According to r2SCAN, Y2CrNiO6 (space group P21/c, monoclinic) has a largest local magnetic moment (spin contribution) of 2.540 μB.